crystal; symmetry; functional; result
Cs₂AgFeF₆; Fm-3m; HSE; net magnetic moment μ 0.0 μ_B/atom
NiPtTe₂; R-3m; r²SCAN; E_form -0.3 eV/atom